Simulation summary

[DD-PBE0 on HSE06 geometries] m-ZrO2, defect pair of a scandium-for-zirconium substitution and a tantalum-for-zirconium substitution, charge -1, spin 1/2, about C1 symmetry, nucleus: Zr with 7 O at 2.05 to 2.28 Å, 3.45 Å from the atom with the most spin (remark: hardly checked against measurements for such a metal; the isotropic part lacks core polarization): axial ⁹¹Zr hyperfine coupling b (A∥ = a + 2b) = 0.60 MHz
[DD-PBE0 on HSE06 geometries] HfZrO4 (Pc), Al on Hf's site next to La on Hf's site, polar orthorhombic phase, Hf and Zr in alternate (001) planes, charge -1, spin 1/2, about C1 symmetry, nucleus: Zr with 7 O at 2.02 to 2.28 Å, 2.28 Å from the atom with the most spin (remark: this charge is never the stable one; the isotropic part lacks core polarization): axial ⁹¹Zr hyperfine coupling b (A∥ = a + 2b) = 0.32 MHz
[r²SCAN on HSE06 geometries] zircon-type ZrSiO4, defect pair of a fluorine-for-oxygen substitution and a nitrogen-for-oxygen substitution, charge +1, spin 1/2, about Cs symmetry, nucleus: Zr with 6 O at 2.05 to 2.25 Å, 1 N at 2.30 Å and 1 F at 2.34 Å, 2.3 Å from the atom with the most spin (remark: the isotropic part lacks core polarization; in a test radical the isotropic part was over 25% off the all-electron value): axial ⁹¹Zr hyperfine coupling b (A∥ = a + 2b) = 0.60 MHz